Computed values

[ωB97M-V//ωB97X-D3(BJ)] the gas-phase dissociation NEtMe⁻ → NEt + CH3⁻, parent molecule: ethylmethylaminyl radical (remark: not checked against measurements): ΔE_diss(0 K) = 3.66 eV
[ωB97M-V//ωB97X-D3(BJ)] gas-phase dissociation ZrCl4(PMe3)⁻ → ZrCl4⁻ + PMe3 (remark: not checked against measurements): ΔE_diss(0 K) = 0.75 eV
[ωB97M-V//ωB97X-D3(BJ)] the gas-phase dissociation PdF3⁻ → PdF2⁻ + F (remark: not checked against measurements): ΔE_diss(0 K) = 3.01 eV
[ωB97M-V//ωB97X-D3(BJ)] gas-phase dissociation MoCp2F2⁻ (rearranged) → MoCpF2⁻ + Cp (remark: not checked against measurements): ΔE_diss(0 K) = 2.31 eV
[ωB97M-V//ωB97X-D3(BJ)] gas-phase dissociation AlMe(OSiMe3)⁺ (rearranged) → Al(OSiMe3)⁺ + CH3 (remark: not checked against measurements): ΔE_diss(0 K) = 3.86 eV
[ωB97M-V//ωB97X-D3(BJ)] breakup of free FeCl2(CO)4⁺ into the CO⁺ fragment ion and its neutral partner FeCl2(CO)3 (remark: not checked against measurements; a ground state's spin is unsure): ΔE_diss(0 K) = 5.73 eV
[ωB97M-V//ωB97X-D3(BJ)] SiH3Cl⁻(g) → SiH3(g) + Cl⁻(g) (remark: not checked against measurements; the ion is at best metastable): ΔE_diss(0 K) = 0.77 eV
[ωB97M-V//ωB97X-D3(BJ)] the gas-phase dissociation IrBr(CO)3⁻ → Ir(CO)3 + Br⁻ (remark: not checked against measurements): ΔE_diss(0 K) = 1.84 eV
[ωB97M-V//ωB97X-D3(BJ)] breakup of free Ir(CO)(N2)⁺ into the CO⁺ fragment ion and its neutral partner Ir(N2) (remark: not checked against measurements): ΔE_diss(0 K) = 8.82 eV
[ωB97M-V//ωB97X-D3(BJ)] gas-phase dissociation MoCp2H2⁻ → MoCpH2⁻ + Cp (remark: not checked against measurements; the double hybrid and the other functionals disagree; the ion is at best metastable): ΔE_diss(0 K) = 3.26 eV
[ωB97M-V//ωB97X-D3(BJ)] F loss from FeOF⁺ to give FeO⁺ in the gas phase (remark: not checked against measurements; the double hybrid and the other functionals disagree; a ground state's spin is unsure): ΔE_diss(0 K) = 2.76 eV
[ωB97M-V//ωB97X-D3(BJ)] gas-phase dissociation Ti(NH2)(NMe2)2⁺ → Ti(NH2)(NMe2) + NMe2⁺ (remark: not checked against measurements; a structure keeps a stray imaginary mode; a ground state's spin is unsure; the ion is taken intact, though it has a lower isomer): ΔE_diss(0 K) = 6.41 eV
[ωB97M-V//ωB97X-D3(BJ)] H loss from RuHCl2⁺ to give RuCl2⁺ in the gas phase (remark: not checked against measurements): ΔE_diss(0 K) = 2.26 eV
[ωB97M-V//ωB97X-D3(BJ)] the gas-phase dissociation MoO2Cl(OH)⁺ → MoOCl(OH) + O⁺ (remark: not checked against measurements): ΔE_diss(0 K) = 8.51 eV
[ωB97M-V//ωB97X-D3(BJ)] loss of neutral NCO from gas-phase Si(NCO)⁺ to give Si⁺ (remark: not checked against measurements): ΔE_diss(0 K) = 5.88 eV
[ωB97M-V//ωB97X-D3(BJ)] gas-phase dissociation HfF3(NMe2)⁻ → HfF3⁻ + NMe2 (remark: not checked against measurements): ΔE_diss(0 K) = 2.94 eV